Simulation summary

C_i near the SiO2/4H-SiC interface, polar (0001) and (000-1) faces, 0.9 Å into the amorphous SiO2 from interface 1, the Si face, (0001), of 4H-SiC against SiO2, bonded to 1 C + 1 O + 1 Si at charge +2, bonded to 1 C + 2 Si at charge -2
functional: HSE06
remark: one site in one model; the defect moves or rebonds away from this site; this method missed its lab check
E(-1/-2) − EV in terms of the 4H-SiC valence band edge: 3.11 eV
-1/-2 transition level below the CBM of 4H-SiC: 0.02 eV
-1/-2 CTL referenced to the VBM of amorphous SiO2: 5.33 eV
trap level (-1/-2) below EC of a-SiO2: 2.14 eV